Relaxed structures from a DFT study of a Ga vacancy near the interface of Al2O3 on As-terminated In0.5Ga0.5As(001)

They can include metastable forms and reference structures, such as a clean host or a free molecule. Learned potentials proposed many of the starting structures, and made any amorphous part.

A periodic cell (Al58As56Ga23H4In24O81, charge +3), relaxed in r2SCAN:
246
Lattice="11.849 0 0 0 11.7451 0 -0.5169 -0.4714 31.2563" pbc="T T T"
As 7.952 2.073 0.138
As 4.215 4.874 0.201
H 5.261 5.978 0.214
As 0.678 6.706 0.249
As 8.384 7.869 0.212
As 0.927 0.77 0.345
As 10.705 5.031 0.376
As 9.807 9.896 0.595
As 3.806 9.56 0.958
In 6.333 9.126 1.268
In 0.057 2.983 1.536
In 5.843 3.234 1.624
Ga 8.678 0.228 1.714
Ga 2.555 5.947 1.69
In 0.004 8.791 1.828
Ga 2.678 0.039 1.852
Ga 9.19 6.153 1.925
As 3.927 7.756 2.776
As 4.26 1.628 3.039
As 10.143 1.72 3.082
As 7.493 4.713 3.063
As 7.428 10.469 3.228
As 1.507 4.414 3.25
As 1.371 10.418 3.38
As 10.297 7.571 3.53
In 5.915 6.212 4.538
Ga 8.792 3.165 4.607
In 5.8 0.23 4.651
In 11.657 0.319 4.697
Ga 2.995 3.121 4.653
Ga 2.825 9.013 4.712
In 0.022 5.944 4.803
Ga 8.868 9.109 4.78
As 4.308 4.739 6.045
As 1.57 1.703 6.111
As 7.435 1.714 6.095
As 7.424 7.642 6.137
As 4.24 10.493 6.134
As 10.143 4.565 6.172
As 1.566 7.531 6.204
As 10.185 10.577 6.241
Ga 2.915 0.261 7.608
In -0.019 3.164 7.635
In 5.916 3.267 7.577
Ga 8.812 6.126 7.594
Ga 8.81 0.311 7.651
Ga 2.964 6.147 7.652
In -0.015 9.074 7.655
In 5.864 9.107 7.666
As 4.295 1.782 9.036
As 10.217 1.731 9.119
As 1.566 4.694 9.076
As 7.49 4.698 9.12
As 4.288 7.638 9.145
As 10.173 7.614 9.063
As 1.567 10.589 9.115
As 7.477 10.582 9.118
Ga 2.948 3.249 10.533
In -0.068 6.156 10.536
In -0.034 0.285 10.624
In 5.918 0.364 10.564
Ga 8.91 3.248 10.58
In 5.888 6.173 10.605
Ga 8.87 9.118 10.582
Ga 2.945 9.166 10.604
As 1.548 1.858 12.03
As 1.469 7.714 11.971
As 7.504 7.652 12.042
As 7.558 1.798 12.053
As 4.291 4.676 12.057
As 10.302 4.653 12.103
As 10.245 10.562 12.109
As 4.338 10.68 12.077
Ga 2.839 6.237 13.335
Ga 2.915 0.45 13.485
In 5.969 3.244 13.539
Ga 8.886 6.159 13.453
In 6.004 9.219 13.529
Ga 8.953 0.379 13.56
In -0.004 9.129 13.644
In 0.036 3.208 13.708
As 4.168 7.719 14.71
As 7.578 4.723 15.007
As 10.173 7.55 14.993
As 1.652 10.739 14.959
As 7.56 10.739 15.006
As 4.296 1.943 15.092
As 1.622 4.912 15.101
As 10.338 1.719 15.233
In 5.691 6.167 16.088
Ga 3.041 9.216 16.314
As 3.597 4.093 16.368
Ga 8.982 9.221 16.418
Ga 8.833 3.212 16.547
In 5.728 0.232 16.557
In -0.207 6.156 16.697
In 0.244 0.293 16.795
As 6.721 8.184 17.497
As 0.998 8.343 17.561
H 8.437 0.675 17.863
As 7.374 1.75 17.911
As 4.88 9.851 17.907
As 10.917 9.877 18.046
As 2.513 1.11 18.129
As 10.127 4.551 18.245
Al 2.772 3.562 18.78
H 1.412 8.149 19.003
O 1.34 4.259 19.616
O 6.816 5.665 19.621
O 9.417 11.26 19.726
Al -0.225 3.392 19.845
O -0.144 1.608 19.934
Al 8.566 5.519 19.91
Al 6.823 7.612 19.876
O 3.759 4.719 20.089
Al 1.448 0.736 20.271
O 8.677 7.272 20.349
O 6.823 9.329 20.341
Al 7.298 1.637 20.436
Al 10.264 0.761 20.525
O 9.069 2.114 20.488
O 4.297 0.044 20.586
Al 5.367 5.39 20.619
Al 8.171 10.441 20.556
Al 5.461 10.536 20.624
O 5.745 2.581 20.676
O 6.952 -0.05 20.869
Al 2.127 5.376 20.899
O 5.326 7.163 20.942
Al 4.193 1.662 20.966
O 2.428 1.953 21.185
O 0.848 11.19 21.241
O 2.622 7.06 21.403
O 8.608 4.747 21.532
O 0.366 6.02 21.486
O 11.072 3.558 21.574
Al 9.731 7.991 21.643
Al 9.236 3.133 21.937
O 11.445 8.488 21.885
O 9.076 9.639 21.863
Al 4.088 7.935 22.001
O 4.634 9.66 22.034
O 10.323 0.513 22.324
O 6.082 4.904 22.255
O 7.571 2.266 22.406
Al 5.961 3.136 22.436
O 1.935 4.38 22.428
Al 1.039 7.438 22.355
Al 0.51 9.997 22.395
O 4.293 2.428 22.65
Al 0.154 4.686 22.578
Al 2.497 2.769 22.802
Al 7.728 5.69 22.843
O 9.123 6.919 22.936
O 1.829 9.014 23.014
Al 9.614 10.612 23.222
Al 11.14 1.628 23.434
O 0.989 2.119 23.541
O 9.841 2.818 23.631
Al 4.668 10.669 23.56
O 5.784 0.467 23.74
O 4.01 7.411 23.742
O 11.3 10.48 23.827
O 8.316 -0.227 23.945
Al 7.361 1.266 23.922
O 3.418 0.225 24.131
O 1.158 6.913 24.101
O 6.953 6.867 24.175
O 6.088 2.878 24.292
O 8.137 4.663 24.305
O 11.379 4.867 24.259
Al 4.538 1.646 24.427
O 6 9.739 24.411
Al 8.663 7.489 24.559
Al 2.478 8.228 24.558
O 8.908 9.211 24.557
O 3.069 3.005 24.693
Al 9.797 4.189 24.81
Al 5.306 6.945 24.822
O 3.62 9.676 24.865
Al 7.574 10.255 24.985
Al 6.6 4.337 25.136
O 11.321 1.218 25.208
Al 1.389 2.19 25.317
O 5.059 5.212 25.29
Al 0.746 5.682 25.36
Al -0.328 11.163 25.434
O 7.95 1.49 25.683
Al 2.859 11.153 25.666
Al 3.548 4.334 25.816
O 9.519 6.66 25.818
O 2.421 5.619 25.963
Al 5.182 9.625 26.024
O 1.185 10.495 25.982
O 4.904 1.642 26.249
O 2.309 1.027 26.296
O 9.787 3.363 26.343
O 0.851 3.5 26.306
O 2.089 8.148 26.347
Al 9.684 1.469 26.364
O 5.262 7.859 26.369
O 10.12 -0.364 26.508
O 6.931 10.203 26.63
Al 6.571 1.99 26.679
O 6.761 3.779 26.773
O 0.201 6.336 27.005
O 4.153 10.767 26.971
Al 10.487 7.283 27.115
O 11.06 8.948 27.247
O 3.458 3.534 27.444
Al 1.026 9.265 27.376
Al 3.449 1.719 27.507
Al 2.137 6.682 27.474
Al 10.466 10.492 28.006
Al 1.035 3.399 28.051
Al 9.677 3.589 28.127
Al 5.139 7.343 28.088
O 9.536 1.788 28.209
O 3.817 6.194 28.189
O 6.935 1.55 28.318
O 8.227 8.332 28.281
Al 7.489 9.904 28.314
Al 6.712 4.554 28.368
O 6.527 6.306 28.503
O 0.31 10.811 28.479
O 1.752 1.842 28.634
O 11.289 3.962 28.677
O 8.417 4.669 28.74
O 1.686 5.015 28.701
O 10.177 6.586 28.719
O 1.649 8.105 28.728
Al 4.544 10.86 28.734
O 8.92 10.958 28.786
O 4.353 1.007 28.895
Al 3.596 4.583 28.941
O 4.457 8.739 28.916
Al 8.341 6.724 29.001
Al -0.118 5.665 29.059
Al 8.335 0.858 29.172
O 5.412 3.69 29.185
O 6.217 10.673 29.206
Al 1.418 0.189 29.392
O 2.813 10.689 29.409
Al 5.703 1.921 29.569
Al 2.887 8.903 29.712
H 9.742 9.58 30.429

A periodic cell (Al58As56Ga23H4In24O81, net moment 1 μB), relaxed in r2SCAN:
246
Lattice="11.849 0 0 0 11.7451 0 -0.5169 -0.4714 31.2563" pbc="T T T"
As 0.941 0.736 0.248
As 7.954 2.062 0.233
As 4.157 4.723 0.229
As 8.139 7.753 0.269
As 10.704 4.883 0.433
H 5.272 5.744 0.389
As 0.724 6.552 0.529
As 3.493 9.36 0.643
As 9.631 9.713 0.645
In -0.002 2.782 1.582
In 5.821 8.743 1.575
Ga 2.681 11.48 1.618
In 5.76 2.954 1.712
Ga 8.559 0.02 1.765
Ga 2.667 5.745 1.94
Ga 9.041 5.967 1.883
In 11.721 8.648 1.922
As 4.145 1.316 3.033
As 10.126 1.409 3.124
As 7.433 4.437 3.129
As 4.233 7.218 3.212
As 7.294 10.191 3.231
As 1.463 4.138 3.325
As 1.441 10.159 3.333
As 10.174 7.308 3.542
Ga 8.741 2.854 4.603
In 5.709 -0.053 4.673
Ga 2.902 2.747 4.704
In 5.77 5.745 4.719
Ga 2.859 8.669 4.71
In 11.638 11.654 4.696
In 11.768 5.672 4.81
Ga 8.699 8.778 4.803
As 7.381 1.39 6.111
As 1.475 1.324 6.155
As 4.236 4.221 6.191
As 10.075 4.249 6.188
As 1.511 7.212 6.197
As 7.34 7.248 6.196
As 4.182 10.179 6.178
As 10.097 10.208 6.232
Ga 8.734 -0.057 7.638
In -0.122 2.798 7.637
Ga 2.853 5.718 7.625
Ga 8.73 5.774 7.64
Ga 2.826 -0.116 7.658
In 5.847 2.813 7.696
In -0.116 8.692 7.654
In 5.772 8.723 7.683
As 4.203 1.358 9.131
As 10.12 1.358 9.121
As 1.462 4.294 9.094
As 4.199 7.173 9.093
As 10.109 7.224 9.109
As 1.47 10.176 9.132
As 7.394 10.211 9.107
As 7.423 4.313 9.169
Ga 2.842 8.647 10.534
In -0.121 -0.085 10.612
In 5.834 -0.073 10.617
Ga 8.824 2.845 10.625
Ga 2.838 2.859 10.576
In 5.762 5.742 10.633
In 11.66 5.699 10.58
Ga 8.761 8.737 10.569
As 1.494 1.405 12.048
As 1.397 7.215 11.976
As 7.405 7.233 12.018
As 4.265 10.075 11.951
As 7.413 1.45 12.089
As 4.185 4.26 12.127
As 10.13 10.196 12.065
As 10.224 4.198 12.194
Ga 2.94 -0.151 13.333
Ga 8.845 0.033 13.514
Ga 8.7 5.692 13.457
Ga 2.782 5.834 13.452
In -0.16 8.653 13.514
In 5.904 8.754 13.538
In 5.73 2.729 13.688
In 0.096 2.804 13.8
As 4.095 7.33 14.818
As 1.437 10.276 14.765
As 9.995 7.159 14.9
As 7.512 10.328 14.937
As 3.981 1.277 14.978
As 7.287 4.418 15.074
As 10.203 1.415 15.218
As 1.608 4.539 15.315
In 5.612 -0.196 16.302
Ga 2.869 8.947 16.262
Ga 8.809 8.774 16.359
Ga 8.705 2.989 16.5
In 5.391 5.783 16.46
In -0.057 -0.249 16.608
In 11.55 5.895 16.571
As 3.538 3.796 16.835
As 6.574 7.958 17.493
As 0.808 8.052 17.562
H 8.294 0.406 17.795
As 7.224 1.473 17.755
As 2.209 0.143 17.866
As 4.7 9.634 17.876
As 10.659 9.486 17.966
As 9.992 4.526 18.244
H 1.15 7.783 19.015
Al 2.899 3.978 19.188
O 9.571 -0.237 19.704
O 1.338 4.657 19.729
O 6.872 5.849 19.777
O -0.008 1.926 19.883
Al -0.198 3.714 19.852
Al 6.906 7.816 19.875
Al 1.57 0.98 20.005
Al 8.626 5.69 19.954
Al 7.403 1.756 20.187
O 2.798 2.454 20.217
O 6.933 9.58 20.192
O 4.462 0.304 20.414
O 3.806 5.111 20.353
O 8.752 7.46 20.387
Al 10.376 1.053 20.455
O 9.096 2.332 20.498
Al 8.308 10.662 20.482
Al 5.593 10.772 20.589
O 5.973 2.78 20.667
Al 4.387 1.923 20.798
Al 5.442 5.708 20.785
O 7.09 0.154 20.898
Al 2.119 5.807 20.958
O 5.429 7.47 21.038
O 1.14 -0.058 21.346
O 2.631 7.47 21.379
O 11.146 3.798 21.602
O 8.725 4.944 21.593
O 0.358 6.37 21.562
Al 9.836 8.235 21.629
O -0.307 8.881 21.807
O 9.127 9.869 21.842
Al 9.294 3.302 22.003
Al 4.137 8.273 21.986
O 4.731 9.98 22.009
O 10.476 0.757 22.246
O 6.185 5.116 22.349
Al 1.073 7.827 22.347
Al 6.095 3.326 22.426
Al 0.65 10.392 22.35
O 4.276 2.682 22.469
O 1.997 4.798 22.468
O 7.72 2.543 22.587
Al 0.172 4.981 22.602
Al 7.885 5.894 22.89
Al 2.704 3.321 22.974
O 9.271 7.15 22.963
O 1.929 9.372 22.998
Al 9.72 10.862 23.17
Al 11.395 1.869 23.3
O 1.219 2.496 23.368
Al 4.762 10.958 23.549
O 5.849 0.753 23.696
O 10.04 2.981 23.671
O 4.086 7.689 23.702
O 11.385 10.704 23.783
O 8.445 0.015 23.973
Al 7.441 1.467 23.97
O 3.51 0.503 24.128
O 1.215 7.282 24.057
O 7.068 7.064 24.185
O 6.047 3.151 24.274
O 11.431 5.144 24.296
O 8.266 4.842 24.361
O 6.114 10.025 24.36
Al 4.618 1.908 24.468
Al 2.566 8.547 24.539
O 9.04 9.427 24.504
Al 8.797 7.705 24.596
O 3.232 3.311 24.701
Al 5.384 7.177 24.769
O 3.745 9.948 24.834
Al 9.921 4.295 24.882
Al 7.706 10.437 24.942
O -0.074 1.36 24.978
Al 6.649 4.594 25.102
Al 1.45 2.344 25.272
O 5.107 5.479 25.285
Al 0.782 6.094 25.3
Al -0.171 -0.331 25.368
Al 2.996 -0.328 25.672
O 7.866 1.653 25.77
Al 3.607 4.63 25.876
O 2.43 5.865 25.937
O 9.556 6.938 25.931
O 1.324 10.716 25.917
Al 5.308 9.837 25.977
O 2.436 1.271 26.299
O 4.929 1.937 26.274
O 0.921 3.632 26.288
O 5.32 8.078 26.302
O 2.214 8.409 26.302
O 9.827 3.444 26.427
O 10.286 0.006 26.459
Al 9.504 1.644 26.566
O 7.105 10.239 26.581
O 6.795 4.057 26.749
Al 6.544 2.291 26.774
O 0.268 6.7 26.883
O 4.396 11.084 26.873
Al 10.553 7.522 27.241
O 11.124 9.223 27.251
Al 1.117 9.527 27.329
O 3.498 3.83 27.483
Al 2.105 6.954 27.473
Al 3.477 2.009 27.56
Al 1.069 3.629 28.018
Al 5.184 7.59 28.035
Al 10.608 10.799 27.975
O 3.811 6.49 28.224
Al 7.683 9.981 28.245
O 9.362 1.9 28.338
Al 9.668 3.678 28.278
Al 6.738 4.82 28.348
O 8.408 8.425 28.338
O 6.888 1.98 28.431
O 6.569 6.556 28.426
O 0.445 11.105 28.368
O 1.839 2.104 28.637
Al 4.736 11.183 28.643
O 11.317 4.067 28.71
O 1.648 5.267 28.72
O 1.755 8.421 28.65
O 9.037 11.08 28.715
O 8.446 4.88 28.758
O 10.327 6.724 28.837
O 4.681 9.126 28.771
O 4.445 1.305 28.909
Al 3.593 4.873 29.004
O 6.534 11.128 29.004
Al 8.429 6.834 29.105
Al 7.99 0.767 29.207
O 5.417 4.063 29.221
O 2.955 11.008 29.17
Al 1.533 0.426 29.358
Al -0.132 5.688 29.41
Al 3.04 9.248 29.581
Al 5.663 2.323 29.712
H 9.555 9.434 30.475

A periodic cell (Al58As56Ga23H4In24O81, charge +1, net moment 2 μB), relaxed in r2SCAN:
246
Lattice="11.849 0 0 0 11.7451 0 -0.5169 -0.4714 31.2563" pbc="T T T"
As 7.912 2.085 0.189
As 4.154 4.757 0.212
As 0.942 0.79 0.263
H 5.239 5.818 0.305
As 8.174 7.775 0.271
As 10.742 4.99 0.407
As 0.757 6.654 0.442
As 9.632 9.768 0.609
As 4.033 10.011 0.626
In 0.015 2.884 1.544
Ga 2.686 0.016 1.736
Ga 8.572 0.102 1.72
In 5.798 3.08 1.665
In 6.026 8.731 1.682
Ga 2.648 5.801 1.866
Ga 9.096 6.056 1.895
In 11.737 8.733 1.859
As 4.211 1.501 3.084
As 10.135 1.519 3.071
As 7.469 4.544 3.099
As 4.184 7.348 3.112
As 1.468 4.242 3.303
As 1.481 10.24 3.272
As 7.375 10.315 3.271
As 10.229 7.425 3.53
In 11.683 0.046 4.629
Ga 8.776 2.97 4.578
In 5.813 5.909 4.64
In 5.752 0.065 4.676
Ga 2.932 2.915 4.712
Ga 2.891 8.803 4.693
In -0.041 5.791 4.798
Ga 8.78 8.913 4.81
As 1.507 1.457 6.119
As 7.42 1.524 6.088
As 4.27 4.418 6.147
As 10.104 4.374 6.16
As 1.549 7.343 6.172
As 7.373 7.393 6.152
As 4.215 10.302 6.153
As 10.17 10.362 6.208
Ga 2.856 0.019 7.622
Ga 8.788 0.09 7.611
In -0.08 2.941 7.611
In 5.87 2.971 7.634
Ga 2.9 5.885 7.62
Ga 8.762 5.913 7.598
In -0.065 8.84 7.632
In 5.821 8.866 7.661
As 4.248 1.494 9.073
As 10.159 1.508 9.092
As 1.512 4.441 9.064
As 7.428 4.47 9.104
As 4.233 7.358 9.087
As 10.141 7.378 9.062
As 1.514 10.324 9.106
As 7.447 10.357 9.078
Ga 2.885 2.977 10.53
Ga 8.828 3.016 10.54
In -0.115 5.899 10.533
Ga 2.871 8.823 10.543
In -0.078 0.062 10.576
In 5.885 0.079 10.579
In 5.802 5.908 10.592
Ga 8.813 8.891 10.551
As 1.485 1.595 12.011
As 7.474 1.595 12.04
As 10.213 4.393 12.047
As 1.454 7.396 11.982
As 7.422 7.407 11.991
As 4.291 10.287 11.968
As 10.189 10.349 12.046
As 4.191 4.441 12.054
Ga 2.882 0.057 13.319
Ga 8.813 5.916 13.381
Ga 8.915 0.191 13.497
In 5.822 3.01 13.545
Ga 2.66 5.836 13.472
In -0.091 8.843 13.535
In 5.882 8.887 13.531
In 0.031 3.088 13.671
As 4.301 1.353 14.844
As 4.084 7.35 14.831
As 1.569 10.421 14.819
As 10.085 7.318 14.914
As 7.594 10.422 14.867
As 7.507 4.475 14.983
As 10.311 1.55 15.143
As 1.665 4.414 15.211
In 6.041 6.286 16.099
Ga 2.976 9.028 16.301
In 5.84 -0.067 16.369
In -0.146 5.894 16.422
Ga 9.015 9.025 16.364
Ga 8.884 3.071 16.535
In 0.174 0.038 16.623
As 0.913 8.106 17.479
As 6.794 8.25 17.562
H 8.604 0.5 17.754
As 7.461 1.492 17.755
As 4.765 9.827 17.892
As 3.929 2.35 17.958
As 10.889 9.682 17.955
As 2.416 0.385 18.087
As 10.071 4.601 18.207
H 1.282 7.839 18.925
Al 2.814 3.709 19.465
O 1.288 4.541 19.746
O 6.82 5.812 19.729
O 9.521 11.365 19.746
O -0.065 1.796 19.927
Al -0.256 3.593 19.86
Al 8.583 5.626 19.94
Al 6.862 7.742 19.941
Al 7.416 1.7 20.214
Al 1.515 0.905 20.256
O 6.854 9.485 20.317
O 3.75 5.006 20.389
O 8.708 7.386 20.413
Al 10.338 0.905 20.503
O 9.115 2.237 20.49
Al 8.236 10.568 20.545
Al 4.404 1.907 20.581
O 6.033 2.761 20.637
O 4.365 0.23 20.659
Al 5.514 10.709 20.655
Al 5.409 5.586 20.785
O 7.031 0.091 20.861
O 2.525 2.378 20.862
Al 2.06 5.712 21
O 5.364 7.351 21.04
O 0.985 -0.246 21.416
O 2.571 7.372 21.423
O 11.083 3.718 21.59
O 8.674 4.851 21.56
O 0.319 6.253 21.594
Al 9.769 8.137 21.687
O 11.466 8.737 21.904
O 9.07 9.771 21.894
Al 9.267 3.214 21.993
Al 4.088 8.146 22.022
O 4.658 9.843 22.037
O 10.391 0.627 22.294
O 6.175 5.027 22.345
Al 6.085 3.224 22.411
Al 1.013 7.681 22.435
O 4.367 2.591 22.469
O 1.956 4.646 22.467
Al 0.553 10.229 22.454
O 7.701 2.413 22.559
Al 0.153 4.841 22.615
Al 2.628 3.037 22.662
Al 7.848 5.79 22.884
O 9.2 7.048 22.992
O 1.835 9.229 23.093
Al 9.653 10.756 23.233
Al 11.314 1.733 23.346
O 1.124 2.358 23.333
Al 4.691 10.864 23.546
O 5.808 0.626 23.745
O 9.983 2.872 23.663
O 4.029 7.581 23.738
O 11.315 10.621 23.869
O 8.371 -0.087 24
Al 7.385 1.384 23.979
O 3.441 0.407 24.098
O 1.186 7.1 24.132
O 7.014 6.934 24.229
O 6.084 3.035 24.288
O 8.246 4.746 24.34
O 11.377 5.025 24.291
Al 4.556 1.842 24.374
O 6.035 9.889 24.361
O 8.956 9.324 24.544
O 3.147 3.189 24.598
Al 8.724 7.6 24.626
Al 2.51 8.408 24.595
Al 5.329 7.071 24.793
Al 9.88 4.188 24.858
O 3.668 9.854 24.86
Al 7.611 10.342 24.948
O -0.14 1.328 25.051
Al 6.626 4.523 25.075
Al 1.45 2.328 25.186
O 5.064 5.359 25.257
Al -0.205 -0.372 25.424
Al 0.789 5.83 25.357
Al 2.933 11.354 25.656
O 7.846 1.573 25.774
Al 3.558 4.496 25.781
O 2.473 5.812 25.97
O 9.497 6.846 25.96
Al 5.221 9.75 25.975
O 1.274 10.659 25.986
O 4.865 1.883 26.228
O 0.928 3.686 26.192
O 2.366 1.223 26.26
O 5.26 7.986 26.322
O 9.804 3.363 26.415
O 2.155 8.341 26.368
O 10.232 -0.085 26.488
Al 9.475 1.564 26.558
O 7.006 10.182 26.593
Al 6.491 2.233 26.705
O 6.779 3.998 26.73
O 0.254 6.547 26.921
O 4.329 11.024 26.872
Al 10.56 7.416 27.204
O 11.088 9.122 27.276
O 3.443 3.753 27.44
Al 1.069 9.458 27.375
Al 3.438 1.939 27.494
Al 2.095 6.869 27.485
Al 1.046 3.584 27.951
Al 5.159 7.516 28.049
Al 10.528 10.693 27.984
Al 9.631 3.62 28.24
O 9.315 1.846 28.336
Al 6.706 4.735 28.329
O 3.781 6.439 28.28
Al 7.584 9.946 28.253
O 6.823 1.915 28.374
O 6.538 6.472 28.442
O 8.286 8.395 28.388
O 0.351 11.019 28.43
O 1.761 2.044 28.577
Al 4.675 11.146 28.628
O 11.286 4.017 28.653
O 1.634 5.181 28.714
O 1.708 8.336 28.724
O 8.96 11.027 28.716
O 8.411 4.807 28.763
O 10.264 6.676 28.813
O 4.635 9.052 28.786
O 4.364 1.25 28.89
Al 3.564 4.79 28.958
O 6.456 11.1 29.024
Al 8.378 6.777 29.056
O 2.876 10.941 29.141
Al 7.946 0.74 29.164
O 5.363 3.989 29.189
Al 1.467 0.387 29.318
Al -0.166 5.644 29.333
Al 5.613 2.251 29.65
Al 3.004 9.192 29.561
H 9.527 9.458 30.429

A periodic cell (Al58As56Ga23H4In24O81, charge -2, net moment 1 μB), relaxed in r2SCAN:
246
Lattice="11.849 0 0 0 11.7451 0 -0.5169 -0.4714 31.2563" pbc="T T T"
As 0.934 0.749 0.222
As 7.934 2.084 0.228
As 4.131 4.714 0.213
As 8.106 7.734 0.25
As 10.625 4.817 0.397
H 5.24 5.731 0.433
As 0.64 6.493 0.489
As 3.469 9.361 0.626
As 9.588 9.697 0.639
In 11.788 2.75 1.578
In 5.78 8.711 1.57
Ga 2.639 11.465 1.611
Ga 8.512 0.003 1.745
In 5.713 2.93 1.689
Ga 2.601 5.711 1.903
Ga 8.988 5.927 1.859
In 11.674 8.598 1.895
As 4.097 1.293 3.022
As 10.07 1.374 3.121
As 7.371 4.408 3.123
As 4.166 7.18 3.191
As 7.246 10.168 3.215
As 1.404 4.112 3.306
As 1.381 10.124 3.308
As 10.117 7.27 3.52
Ga 8.673 2.817 4.597
Ga 2.834 2.712 4.689
In 5.693 5.702 4.713
Ga 2.791 8.628 4.694
In 11.575 11.605 4.691
In 5.645 11.65 4.662
In 11.701 5.632 4.8
Ga 8.637 8.736 4.785
As 1.41 1.285 6.14
As 7.311 1.345 6.099
As 4.157 4.175 6.181
As 10.008 4.208 6.177
As 1.44 7.169 6.184
As 7.269 7.212 6.175
As 4.116 10.132 6.157
As 10.028 10.159 6.22
Ga 8.66 -0.111 7.632
In 11.657 2.756 7.636
Ga 2.772 5.67 7.627
Ga 8.65 5.727 7.63
Ga 2.755 11.575 7.646
In 5.748 2.741 7.687
In 11.653 8.635 7.655
In 5.699 8.675 7.68
As 4.135 1.267 9.137
As 10.044 1.304 9.098
As 1.392 4.241 9.099
As 7.31 4.268 9.124
As 4.116 7.133 9.081
As 10.026 7.169 9.105
As 1.397 10.123 9.108
As 7.321 10.157 9.105
Ga 2.757 8.6 10.542
In 11.659 -0.14 10.598
Ga 2.761 2.769 10.583
Ga 8.7 2.791 10.566
In 5.657 5.677 10.63
In 11.596 5.666 10.596
Ga 8.674 8.674 10.589
In 5.755 11.574 10.663
As 1.387 1.347 12.049
As 1.342 7.179 11.987
As 7.283 7.173 12.021
As 4.179 9.983 12.004
As 7.345 1.389 12.074
As 10.064 4.149 12.095
As 4.087 4.196 12.108
As 10.062 10.145 12.052
Ga 2.882 -0.168 13.356
Ga 8.612 5.643 13.44
Ga 8.775 -0.033 13.522
Ga 2.557 5.639 13.499
In -0.218 8.627 13.53
In 5.739 8.572 13.641
In 5.657 2.68 13.668
In -0.094 2.83 13.707
As 1.442 10.2 14.798
As 4.01 6.997 14.941
As 9.912 7.117 14.864
As 7.428 10.226 14.891
As 3.923 1.271 14.994
As 7.282 4.3 15.083
As 10.176 1.302 15.209
As 1.49 4.234 15.213
Ga 2.851 8.771 16.237
Ga 8.764 8.731 16.338
In 5.584 11.497 16.263
In 11.55 5.747 16.36
Ga 8.735 2.891 16.531
In 5.48 5.552 16.656
In 0.014 11.467 16.667
As 0.738 7.917 17.475
As 6.548 7.9 17.478
As 4.1 3.307 17.573
As 7.247 1.375 17.809
As 4.642 9.554 17.808
As 2.271 0.337 17.941
As 10.65 9.418 17.922
H 8.21 0.256 18.121
As 10.018 4.535 18.232
H 1.058 7.575 18.918
Al 5.245 1.984 19.254
Al 3.003 3.844 19.565
O 9.645 -0.254 19.745
O 1.421 4.695 19.746
Al -0.122 3.742 19.841
O 6.89 5.933 19.829
O 4.789 0.47 19.93
O 0.022 1.945 19.892
Al 8.646 5.739 19.94
Al 6.915 7.882 19.871
O 6.947 9.664 20.138
Al 1.611 1.053 20.158
O 8.78 7.515 20.39
Al 10.471 1.032 20.482
O 9.243 2.349 20.519
O 3.841 5.178 20.532
Al 8.365 10.665 20.512
O 6.14 2.885 20.584
Al 5.667 10.912 20.593
Al 7.564 1.811 20.662
O 2.553 2.511 20.745
Al 5.477 5.785 20.864
Al 2.153 5.862 21.013
O 7.2 0.145 21.082
O 5.46 7.563 21.079
O 1.109 -0.093 21.372
O 2.642 7.548 21.41
O 11.198 3.848 21.594
O 8.776 4.987 21.58
O 0.4 6.395 21.609
Al 9.861 8.257 21.65
O -0.295 8.888 21.877
O 9.152 9.88 21.883
Al 9.407 3.378 21.98
Al 4.145 8.381 21.983
O 4.691 10.148 21.951
O 10.507 0.752 22.281
Al 6.031 3.342 22.364
O 6.254 5.149 22.385
Al 1.091 7.837 22.419
Al 0.635 10.395 22.417
O 7.731 2.503 22.456
Al 2.682 3.102 22.458
O 2.035 4.757 22.465
Al 0.259 4.975 22.622
O 4.39 2.801 22.672
Al 7.932 5.92 22.887
O 9.286 7.191 22.98
O 1.918 9.39 23.07
Al 9.723 10.901 23.213
Al 11.425 1.873 23.328
O 1.241 2.479 23.315
Al 4.763 11.048 23.557
O 10.046 2.989 23.654
O 4.125 7.77 23.698
O 5.858 0.779 23.761
O 11.389 10.754 23.849
O 8.441 0.083 23.976
Al 7.423 1.557 23.993
O 3.493 0.561 24.117
O 1.274 7.245 24.115
O 7.096 7.08 24.213
O 6.259 3.138 24.293
O -0.387 5.148 24.295
O 6.104 10.032 24.327
Al 4.579 2.036 24.379
O 8.345 4.889 24.353
O 9.022 9.486 24.518
Al 8.802 7.759 24.605
Al 2.592 8.566 24.571
O 3.198 3.321 24.769
Al 5.403 7.204 24.763
O 3.748 10.007 24.839
Al 9.969 4.302 24.869
Al 7.676 10.505 24.916
O -0.035 1.47 25.028
Al 6.714 4.649 25.07
Al 1.57 2.484 25.194
O 5.147 5.492 25.245
Al -0.122 -0.223 25.399
Al 0.87 5.978 25.35
Al 3.003 -0.248 25.663
O 7.912 1.675 25.805
Al 3.642 4.643 25.837
O 9.566 7.017 25.948
O 1.347 10.775 25.94
O 2.543 5.95 25.985
Al 5.294 9.88 25.954
O 4.941 2.016 26.245
O 0.967 3.803 26.224
O 2.421 1.332 26.313
O 5.32 8.117 26.298
O 2.243 8.476 26.332
O 9.867 3.483 26.428
O 10.323 0.062 26.479
Al 9.537 1.69 26.581
O 7.084 10.298 26.562
Al 6.561 2.358 26.729
O 6.838 4.124 26.731
O 0.319 6.699 26.901
O 4.403 11.144 26.864
Al 10.624 7.557 27.206
O 11.154 9.261 27.265
Al 1.143 9.589 27.339
Al 3.511 2.074 27.511
O 3.51 3.894 27.497
Al 2.166 7.02 27.48
Al 1.12 3.71 27.973
Al 5.222 7.654 28.037
Al 10.62 10.837 27.978
Al 7.668 10.065 28.225
Al 9.702 3.738 28.278
Al 6.769 4.866 28.327
O 3.851 6.571 28.285
O 9.387 1.963 28.357
O 6.901 2.066 28.407
O 6.6 6.602 28.396
O 8.356 8.511 28.387
O 0.456 11.153 28.379
O 1.831 2.176 28.623
Al 4.744 11.257 28.623
O 11.356 4.149 28.668
O 8.478 4.943 28.741
O 1.691 5.338 28.719
O 1.773 8.477 28.666
O 9.04 11.145 28.699
O 10.341 6.803 28.813
O 4.711 9.194 28.772
O 4.449 1.374 28.888
Al 3.629 4.931 29.001
O 6.538 11.221 28.988
Al 8.436 6.894 29.068
Al 8.001 0.845 29.182
O 5.445 4.137 29.227
O 2.973 11.07 29.179
Al 1.546 0.497 29.334
Al -0.081 5.778 29.325
Al 3.068 9.306 29.579
Al 5.673 2.387 29.682
H 9.497 9.432 30.467
